According to PBE0-1/3, Cs₂Rb₂OBr₂ (space group I4/mmm) has a calculated VBM–CBM gap of 3.4 eV.
At the PET-MAD-S 1.6 (machine-learned potential) level, the (11-20) surface of BaCu2Se2 (space group P-3m1) (10.4 Å film) shows a surface formation energy of 0.4 J/m2.
According to DFT-r2SCAN, a neutral Ag vacancy (VAg) (next to 10 Ag and 2 Ga) in Ag₈Ga (space group I4/mmm) (27-atom cell, Ga-rich growth conditions) has an E_f of 0.7 eV.
According to DFT (LDA), a neutral Ga-on-In antisite defect (GaIn) in InGaAlSb₃ (space group Cm) (supercell size: 36 atoms) has a calculated highest occupied to lowest unoccupied eigenvalue gap of 0.076 eV.
According to DFT-r2SCAN, Nb2Rh2InSb (space group I-42d) has a directional harmonic mean hole mass ⟨1/mh*⟩⁻¹ of 0.294 m_0.
At the DFT-r2SCAN level, substitutional Ag on the Ir site (AgIr) in A15 Cr₃Ir (1/8 substitution) shows a ΔE_sub of 2.9 eV.
At the DFT-HSE06 level, a neutral Ti vacancy (VTi) (site 2 of 2) in Ti₃InS₆ (space group P3̄m1) (30-atom cell, chemical potentials of the pure elements) (remark: doubtful: it includes the strain energy of another functional's geometry) shows an E_f of 3.3 eV.
According to DFT-PBEsol, a neutral Zr self-interstitial (Zrᵢ) in ZrRhAl₂ (space group P4/mmm) (supercell size: 32 atoms) has an electronic DOS in a window of about ±0.4 eV centered on the Fermi energy of 0.519 states/eV per atom.
According to DFT-HSE06, a neutral Pd-on-In antisite defect (PdIn) in Pd₂Au₃In₃ (space group P31m) (24-atom cell, chemical potentials of the pure elements) (remark: doubtful: it includes the strain energy of another functional's geometry) has an E_f of 0.5 eV.
At the GW (G0W0 from r2SCAN) level, a neutral Se-on-S antisite defect (SeS) (site 1 of 3) in Hg₂Zn₃S₃Se₂ (space group R3m) (supercell size: 40 atoms) shows a calculated largest Eg near the Fermi energy of 0.624 eV and a calculated highest occupied to lowest unoccupied eigenvalue gap of 0.624 eV.
At the rMS-RPBEl level, the (11-20) surface of Pt2Al3 (space group P-3m1) (4.2 Å film) (remark: doubtful) shows an electronic DOS in a window of about ±0.2 eV centered on the Fermi energy of 0.457 states/eV per atom.
According to DD-PBE0, a neutral Al-on-Se antisite defect (AlSe) in AlSeAt (space group C2/m) (supercell size: 36 atoms) (remark: doubtful) has a calculated largest Eg near the Fermi energy of 1.486 eV and a calculated highest occupied to lowest unoccupied eigenvalue gap of 1.486 eV.
According to PET-OMat-S (machine-learned potential), Cu substituting for Ni (site 2 of 7) in CoNi7Ge4 (space group Pm) (1 in 14) has a ΔE_sub of 0.6 eV.
At the DFT-PBEsol level, the RhCu₅ (100) surface (space group Cmmm) (5.5 Å thick layer) shows an electronic DOS in a window of about ±0.2 eV centered on the Fermi energy of 0.815 states/eV per atom.
According to DFT-PBEsol, WPt₂Cu (space group P4/mmm) (remark: without LO-TO splitting) has a maximum zone-center phonon frequency (no LO-TO splitting) of 221 1/cm.
At the DFT-HSE06 level, the Fe₂Co (110) surface (space group I4/mmm) (4.0 Å thick layer) (remark: doubtful: the cells may be in different spin or electronic states, so their differences needn't come from the stated change) shows an electronic DOS in a window of about ±0.2 eV centered on the Fermi energy of 0.422 states/eV per atom, a near-EF spin polarization of -54.82 % and a largest local magnetic moment (spin contribution) of 3.237 μB.
According to DFT-PBEsol, Ba₂HfZrSn₄O₁₄ (space group C2) has an E_form of -2.3 eV/atom.
According to r2SCAN-L, the (110) surface of ScPdNiGa (space group F-43m) (4.3 Å film) (remark: doubtful: it includes the strain energy of another functional's geometry) has a surface formation energy of 1.2 J/m2.
According to r2SCAN+rVV10, TlFeBr₃ (space group Pnma) (remark: doubtful: it includes the strain energy of another functional's geometry) has an E_form of -1.0 eV/atom.
At the DFT-r2SCAN level, a neutral Cu-on-Al antisite defect (CuAl) (next to 3 Al, 7 Cu and 1 Ru) in RuCu₄Al₅ (space group Cm) (supercell size: 30 atoms) shows a mean radial displacement of the defect's first coordination shell (positive outward) of -0.026 Å and a greatest distance moved by any host atom of 0.145 Å.
At the r2SCAN+SOC level, the HfZr₂TiN₄ (112̄0) surface (space group P6̄m2) (4.6 Å thick layer) shows a WF of 3.7 eV.
According to DFT-HSE06, substitutional Mg on the Ag site (MgAg) in ScAgZn₂ (space group F4̄3m) (1/8 substitution) has an electronic DOS in a window of about ±0.4 eV centered on the Fermi energy of 0.325 states/eV per atom.
At the r2SCAN+D3(BJ)-ATM level, the RhPt₈Pd₂ (001) surface (space group C2/m) (11.9 Å thick layer) shows a WF of 5.1 eV.
At the DFT-PBEsol level, the (10-10) surface of Ag2V3S6Te (space group P-62m) (4.7 Å film) shows a calculated VBM–CBM gap of 0.0 eV.